Compound; Case; Theory; Remark; Isotropic part of the hyperfine interaction with cadmium-111 [MHz]; ¹¹¹Cd dipolar hyperfine constant A_dip (A∥ = A_iso + 2A_dip) [MHz]
GaN; Cd incorporated on the Ga sublattice paired with Cd incorporated on the Ga sublattice, charge -1, spin 1/2, about Cs symmetry, nucleus: Cd with 4 N at 2.15 to 2.19 Å, part of the defect, 2.19 Å from the atom with the most spin, the lower in isotropic coupling's size of 2 such; DD-PBE0 on HSE06 geometries; the isotropic part lacks core polarization; 237; -25.6
GaP; P vacancy paired with Cd incorporated on the Ga sublattice, charge +1, spin 1/2, about Cs symmetry, nucleus: Cd with 3 P at 2.49 Å, part of the defect, 3.96 Å from the atom with the most spin; DD-PBE0 on HSE06 geometries; "this charge is never the stable one; the isotropic part lacks core polarization"; -76.3; -27.2